Computed values

Calculations on Al_i in β-Si3N4 with DFT-r2SCAN (remark: with one Si atom pushed out of its site, with the framework broken) yield a binding energy of one added Al atom of -4.43 eV.
With DFT-r2SCAN, we obtain for Al_i in Ti3NbC (C2/m, No. 12) (remark: with one Nb atom pushed out of its site, with the framework broken) a binding energy of one added Al atom of -1.00 eV.
Calculations on Al_i in FeNi7 (Fm-3m, No. 225) with DFT-r2SCAN (remark: with one Ni atom pushed out of its site, with the framework broken) yield a binding energy of one added Al atom of -3.13 eV.
With DFT-r2SCAN, we obtain for Al_i in W5N6 (P63/mcm, No. 193) a binding energy of one added Al atom of -1.54 eV, a voltage for one added Al atom of -0.51 V, a volume that one added Al atom takes up of 3.4 Å³ and a change of the cell's net moment with one Al atom added of 0.00 μB.
Calculations on interstitial Al in Rh2WO6 (P42/mnm) with DFT-r2SCAN yield a binding energy of one added Al atom of 2.08 eV, a voltage for one added Al atom of 0.69 V, a volume that one added Al atom takes up of 14.8 Å³ and a change of the cell's net moment with one Al atom added of 2.64 μB.
Calculations on Al_i in Nb3B2 (P4/mbm, No. 127) with DFT-r2SCAN (remark: with one B atom pushed out of its site, with the framework broken) yield a binding energy of one added Al atom of -4.34 eV.
Calculations on Al_i in fluorite-type CoSi2 with DFT-r2SCAN yield a binding energy of one added Al atom of -1.03 eV, a voltage for one added Al atom of -0.34 V, a volume that one added Al atom takes up of 10.3 Å³ and a change of the cell's net moment with one Al atom added of 0.00 μB.
With DFT-r2SCAN, we obtain for Al_i in Pd5Si (C2/m, No. 12) (remark: for that concentration alone, with the framework broken) a binding energy of one added Al atom of 1.14 eV.